{"formula": "SiMe3(NMe2) adsorbed on α-quartz SiO2(10-10) with 7.6 vicinal silanols per nm²", "case": "intact molecule, surface coverage 0.76 nm^-2", "xc": "rev-vdW-DF2//r²SCAN+rVV10", "remark": "the same calculation in r2SCAN+rVV10 missed its lab check; at best metastable, as a reacted form is lower in r2SCAN+rVV10", "ΔE_ads (negative means binding) [eV]": -0.87}
{"formula": "Ru(CH2CHCHCH2)(PhEt) adsorbed on Ru(0001) precovered with 3.8 NH per nm²", "case": "1.59 nm² cell, PhEt: ethylbenzene", "xc": "RPBE//rev-vdW-DF2", "remark": "the same calculation in rev-vdW-DF2 missed its lab check on clean surfaces; a bond is so stretched that an adsorbate may be little more than its pieces", "binding energy to the surface (negative if bound) [eV]": 0.50, "E_ads − E_ads(clean surface), positive if weaker [eV]": 1.24}
{"formula": "N2O adsorbed on N(CH3)2-precovered Mo(110) with 4.5 N(CH3)2 per nm²", "case": "lateral cell area: 1.12 nm²", "xc": "r²SCAN+rVV10//rev-vdW-DF2", "remark": "the same calculation in rev-vdW-DF2 missed its lab check on clean surfaces; an adsorbed state may be short-lived; it may split as it lands", "binding energy to the surface (negative if bound) [eV]": -2.58}
{"formula": "Ir(acac)3 on the O-covered Ir(211) surface (O coverage 5.5 nm⁻²)", "case": "1.82 nm² cell, acac: acetylacetonate", "xc": "optB88-vdW//rev-vdW-DF2", "remark": "the same calculation in rev-vdW-DF2 missed its lab check on clean surfaces; the layer rearranges into a higher form than its reference, and a lower one may exist; the search may have missed a lower arrangement of the layer", "binding energy to the surface (negative if bound) [eV]": -2.29, "E_ads − E_ads(clean surface), positive if weaker [eV]": 1.03}
{"formula": "AlCpI2 adsorbed on Al-terminated NiAl(100)", "xc": "RPBE//rev-vdW-DF2", "remark": "the same calculation in rev-vdW-DF2 missed its lab check; an adsorbate's ring lies on the surface, and has nearly left its metal", "binding energy to the surface (negative if bound) [eV]": -1.78, "formation energy relative to Al(s), CH4(g), HI(g) and H2(g) [eV]": 2.84}
{"formula": "SiH(NMe2)3 adsorbed on Si(100)-(2×1), with one F on each dimer atom", "case": "coverage 0.85 per nm², intact", "xc": "RPBE-D3//r²SCAN+rVV10", "remark": "not checked against measurements", "ΔE_ads (negative means binding) [eV]": -0.43}
{"formula": "MoO2Cl2 adsorbed on Si-terminated Mo3Si(110) precovered with 7.4 Cl per nm²", "case": "1.35 nm² cell", "xc": "r²SCAN+rVV10//rev-vdW-DF2", "remark": "the same calculation in rev-vdW-DF2 missed its lab check on clean surfaces; the layer rearranges into a higher form than its reference, and a lower one may exist", "binding energy to the surface (negative if bound) [eV]": -1.28}
{"formula": "Si2Cl6 on Ni/Si-terminated NiSi(111) with 6.9 preadsorbed CO per nm²", "case": "lateral cell area: 1.16 nm²", "xc": "RPBE//rev-vdW-DF2", "remark": "the same calculation in rev-vdW-DF2 missed its lab check on clean surfaces; the surface itself rearranges", "binding energy to the surface (negative if bound) [eV]": 0.49, "E_ads − E_ads(clean surface), positive if weaker [eV]": 0.10}
{"formula": "Hf(OEt)4 adsorbed on hydroxylated anatase TiO2(001), with 4.7 terminal OH per nm²", "case": "intact molecule, surface coverage 0.39 nm^-2", "xc": "HSE06-D3//r²SCAN+rVV10", "remark": "not checked against measurements; the real surface's reconstruction is left out; counts from the monomer, though the vapour can be largely dimers", "ΔE_ads (negative means binding) [eV]": -2.81}
{"formula": "ClF3 adsorbed on β-Si3N4(0001) with 6.0 OH and 6.0 NH per nm²", "case": "coverage 0.67 per nm², intact", "xc": "r²SCAN+rVV10", "remark": "not checked against measurements; the surface is metastable, as it has a lower form; at best metastable, as a reacted form is lower in r2SCAN+rVV10", "ΔE_ads (negative means binding) [eV]": -0.63}
{"formula": "Zr(NMe2)4 adsorbed on amorphous HfO2 with 6.7 F per nm²", "case": "intact molecule, surface coverage 0.84 nm^-2", "xc": "ωB97M-V//r²SCAN+rVV10", "remark": "not checked against measurements; one small patch, and a learned potential made the glass; the surface is metastable, as it has a lower form", "ΔE_ads (negative means binding) [eV]": -3.09}
{"formula": "Al(CH3)2Cl on Al-terminated θ-CuAl2(001) at a dmap precoverage of 2.2 per nm²", "case": "1.83 nm² cell, dmap: 1-dimethylamino-2-propoxide", "xc": "optB88-vdW//rev-vdW-DF2", "remark": "the same calculation in rev-vdW-DF2 missed its lab check on clean surfaces; the surface itself rearranges", "binding energy to the surface (negative if bound) [eV]": -1.49}
{"formula": "Ti(CH3)Cl3 adsorbed on Si-terminated C54-TiSi2(111) precovered with 10.3 Cl per nm²", "case": "1.36 nm² cell", "xc": "rev-vdW-DF2", "remark": "this method missed its lab check on clean surfaces; the surface itself rearranges; the layer rearranges into a lower form than its reference; it may split as it lands; the layer has a lower arrangement that the search missed; may include a further rebuilding of the surface", "binding energy to the surface (negative if bound) [eV]": -0.42}
{"formula": "Si2Cl6 adsorbed on Ni-terminated δ-Ni2Si(100) (axes b < a < c) precovered with 3.8 CO per nm²", "case": "1.05 nm² cell", "xc": "r²SCAN+rVV10//rev-vdW-DF2", "remark": "the same calculation in rev-vdW-DF2 missed its lab check on clean surfaces", "binding energy to the surface (negative if bound) [eV]": -0.74}
{"formula": "Ru(EtCp)2 adsorbed on hydroxylated bixbyite In2O3(111), with 3.4 bridging OH per nm²", "case": "intact molecule, surface coverage 0.56 nm^-2", "xc": "RPBE-D3//r²SCAN+rVV10", "remark": "not checked against measurements", "ΔE_ads (negative means binding) [eV]": -1.11}
{"formula": "HCHO adsorbate on a bare m-ZrO2(-111) slab", "case": "intact molecule, surface coverage 0.75 nm^-2", "xc": "HSE06-D3//r²SCAN+rVV10", "remark": "a bond of the surface opens", "ΔE_ads (negative means binding) [eV]": -1.96}